First-principles data

RbKZnGe (space group Amm2), Pb substituting for K, 1 in 8
functional: vdW-DF2
remark: doubtful
net μ$_{spin}$ per cell: 0.493 μB
maximum local spin moment: 0.180 μB

Zr$_6$C$_2$N (space group P$\bar{3}$1m, No. 162)
functional: GGA-PBEsol
density of electronic states g(E) within roughly 0.4 eV on either side of the Fermi level: 0.841 states/eV per atom

Ni$_2$Co$_4$Fe (space group R3m, No. 160)
functional: GGA-PBEsol
lowest optical phonon frequency at Γ (imaginary shown as negative): 61.50 cm-1

beta-PbO$_2$ (space group P4$_2$/mnm, No. 136), chlorine substitutional on oxygen (Cl$_{\mathrm{O}}$), 1 out of 16
functional: SCAN+rVV10
remark: doubtful: it includes the strain energy of another functional's geometry
substitutional energy: 0.65 eV

Ca5Mg (space group P4/mmm), (110) surface, 11.1 Å film
functional: rMS-RPBEl
vacuum work function: 2.74 eV

SnGe$_{11}$ (space group R3, No. 146)
functional: r²SCAN
density of electronic states g(E) within roughly 0.4 eV on either side of the Fermi level: 0.037 states/eV per atom

TaCo2P2 (space group P-3m1), As substituting for P, 1 in 12
functional: HSE
substitutional energy: 1.27 eV

In$_2$Sc$_3$Mg (space group P4/mmm, No. 123)
functional: r2SCAN+rVV10
ΔH$_f$: -0.42 eV per atom

SnTa$_2$HfSe$_8$ (space group P2/m, No. 10), neutral tantalum on the selenium site (Ta$_{\mathrm{Se}}$) (next to 1 Sn and 2 Ta), periodic cell with 36 atoms
functional: r²SCAN
density of electronic states g(E) within roughly 0.4 eV on either side of the Fermi level: 0.273 states/eV per atom

Cs2PtCl2Br2 (space group Pmm2), neutral Pt-on-Br antisite, 28-atom cell, from the pure elements
functional: GGA-PBEsol
E$_f$: 5.27 eV

TaWMo2S8 (space group Pm), neutral Mo-on-S antisite (site 5 of 8), 24-atom cell
functional: r2SCAN+SOC
density of electronic states g(E) within roughly 0.4 eV on either side of the Fermi level: 0.254 states/eV per atom

CuCo$_4$ (space group R$\bar{3}$m, No. 166)
functional: r²SCAN
lowest optical phonon frequency at Γ (imaginary shown as negative): 80.63 cm-1